Simulation summary

HfMgPd₂ in Cmmm by r²SCAN => E_f -0.71 eV atom⁻¹
Al₂GaIn₃Sb₆ in Cm, ordering with Cm symmetry, 50% of pairs unlike by GGA-PBEsol => E_f -0.08 eV atom⁻¹
Co₃Ni₂PdPt₂ in Pmmm by r2SCAN-L (remark: doubtful: it includes the strain energy of another functional's geometry) => E_f -0.02 eV atom⁻¹
Co₃ScZr₂ in Immm by GGA-PBEsol => E_f -0.32 eV atom⁻¹
PbCdSn2Se4 in I4/mmm by SevenNet-0 (machine-learned potential) => E_f -0.48 eV atom⁻¹
Au₃In₂Ni₂Pd₂ in P1, P1 ordered phase by MACE-MPA-0 (machine-learned potential) => E_f -0.19 eV atom⁻¹
Ag₂Mn₃Rh in Pm by r²SCAN => E_f -0.07 eV atom⁻¹
BaPbRhGe2 in I4mm by optB88-vdW => E_f -0.52 eV atom⁻¹
Ag₃AuBa₂Pb₄ in P4̄m2 by revTPSS (remark: doubtful: it includes the strain energy of another functional's geometry) => E_f -0.27 eV atom⁻¹
strontium gallate in Pnma by GGA-PBEsol => E_f -2.25 eV atom⁻¹
AgAlPbTe₄ in I4̄ by MS2 (remark: doubtful: it includes the strain energy of another functional's geometry) => E_f -0.18 eV atom⁻¹
Ga₃Pt₂Y₂ in C2/m by r²SCAN => E_f -1.02 eV atom⁻¹
CeAsSb in P4/nmm by r²SCAN => E_f -1.08 eV atom⁻¹
Ag2ZnSnS2Te2 in P1 by GGA-PBEsol => E_f -0.18 eV atom⁻¹
Ge₄HfV₆Zr in Amm2 by r²SCAN => E_f -0.50 eV atom⁻¹
NiReSn in F4̄3m by r²SCAN => E_f 0.46 eV atom⁻¹
Ba₂F₆Pd in I4/mmm by r²SCAN (remark: doubtful: a missing or small moment may come from starting with too little spin, or none) => E_f -3.23 eV atom⁻¹
AlLu₂Si₂ in Immm by HSE06 (remark: doubtful: it includes the strain energy of another functional's geometry) => E_f -0.74 eV atom⁻¹
Ir₃Sc₄ in R3̄m by SevenNet-0 (machine-learned potential) => E_f -0.93 eV atom⁻¹
Al₃Co₂Ir₂Pt in Pmm2 by r²SCAN (remark: doubtful: it includes the strain energy of another functional's geometry) => E_f -0.46 eV atom⁻¹
BeMg₂SeTe₂ in Cm by mBEEF (remark: doubtful: it includes the strain energy of another functional's geometry) => E_f -0.85 eV atom⁻¹
CoPd4In5 in P4/mmm by r²SCAN (remark: doubtful: it includes the strain energy of another functional's geometry) => E_f -0.42 eV atom⁻¹
CoAsS3 in C2/m by rev-vdW-DF2 => E_f -0.34 eV atom⁻¹
Cd5Al2 in C2/c by r²SCAN => E_f 0.16 eV atom⁻¹
tricopper antimonide in Pm3̄m by GGA-PBEsol => E_f 0.07 eV atom⁻¹ [measured: Cu3Sb (phase not stated): formation enthalpy -2.5 kcal/mol (298 K)]
NbPt₇ in Fm3̄m by r²SCAN => E_f -0.31 eV atom⁻¹
Ni₂Si₂Ta in I4/mmm by TM => E_f -0.61 eV atom⁻¹
Bi₂O₄Sr₃Te₂ in R3̄m by r2SCAN+D3(BJ) => E_f -1.80 eV atom⁻¹
GeMg₂O₆Si in Cc by GGA-PBEsol => E_f -2.58 eV atom⁻¹
BaMgAgGa2 in F222 by GGA-PBEsol => E_f -0.32 eV atom⁻¹
Ru3PtGa4 in R-3m by GGA-PBEsol => E_f -0.45 eV atom⁻¹
Co4CuIn in F-43m by r²SCAN => E_f 0.18 eV atom⁻¹